DFT results

gaseous CCl2I, name: dichloroiodomethyl radical by CCSD(T)//ωB97X-D3(BJ) -> adiabatic ionisation potential (AIP) 7.81 eV
gaseous CCl2I2, name: dichlorodiiodomethane by B2GP-PLYP-D3(BJ)//ωB97X-D3(BJ) (remark: not checked against measurements) -> adiabatic ionization energy (rearranged cation) 9.12 eV, vertical EA 1.02 eV, adiabatic EA 1.80 eV, vertical detachment energy of the anion 2.64 eV